Calculated properties

ScI3* + H* -> ScI2* + HI* on Al/Sc-terminated Al3Sc (111) was studied in r2SCAN+rVV10//rev-vdW-DF2 (remark: the same calculation in rev-vdW-DF2 missed its lab check; no saddle, and the path may rise further; the top lies below the separated reactants or products), where its maximum energy along the proposed reaction path, relative to the separately adsorbed reactants equals 2.41 eV.
Within optB88-vdW//rev-vdW-DF2, SiCl2 adsorbed on the Si-terminated C54-TiSi2(111) surface precovered with 17.6 Si atoms/nm² (surface cell area 1.36 nm²) (remark: the same calculation in rev-vdW-DF2 missed its lab check on clean surfaces; the surface itself rearranges; the layer rearranges into a lower form than its reference; the layer has a lower arrangement that the search missed; the search may have missed a lower arrangement of the layer) is found to have an adsorption energy, with more negative values meaning stronger binding of -3.09 eV and a ΔE_ads relative to the clean surface (positive = weaker adsorption) of -1.18 eV.